Q: What does binary-encounter-Bethe (BEB) theory on G0W0 levels//ωB97X-D3(BJ) give for gaseous SnO(OH)2 (name: dihydroxooxotin) (remark: not checked against measurements)?
A: The electron energy at which the ionization cross section peaks is 84 eV.

Task: estimate the binary-encounter-Bethe (BEB) theory on G0W0 levels//ωB97X-D3(BJ) result for gaseous C7F8 (name: octafluorotoluene) (remark: not checked against measurements).
Answer: electron energy at which the ionization cross section peaks 108 eV

Q: What does binary-encounter-Bethe (BEB) theory on G0W0 levels//ωB97X-D3(BJ) give for gaseous In(O)H (name: hydridooxoindium) (remark: not checked against measurements)?
A: The electron energy at which the ionization cross section peaks is 81 eV.

Q: What does binary-encounter-Bethe (BEB) theory on G0W0 levels//ωB97X-D3(BJ) give for gaseous CFI2 (name: fluorodiiodomethyl radical) (remark: not checked against measurements)?
A: The electron energy at which the ionization cross section peaks is 63 eV.

Task: estimate the binary-encounter-Bethe (BEB) theory on G0W0 levels//ωB97X-D3(BJ) result for gaseous SiFClI2 (name: chlorofluorodiiodosilane) (remark: not checked against measurements).
Answer: electron energy at which the ionization cross section peaks 64 eV

Task: estimate the binary-encounter-Bethe (BEB) theory on G0W0 levels//ωB97X-D3(BJ) result for gaseous AlH(nPr) (name: hydrido(propyl)aluminium) (remark: not checked against measurements).
Answer: electron energy at which the ionization cross section peaks 64 eV

Q: What does binary-encounter-Bethe (BEB) theory on G0W0 levels//ωB97X-D3(BJ) give for gaseous SeO2(OH)2 (name: dihydroxodioxoselenium) (remark: not checked against measurements)?
A: The electron energy at which the ionization cross section peaks is 94 eV.

Task: estimate the binary-encounter-Bethe (BEB) theory on G0W0 levels//ωB97X-D3(BJ) result for gaseous CBrI3 (name: bromotriiodomethane) (remark: not checked against measurements).
Answer: electron energy at which the ionization cross section peaks 56 eV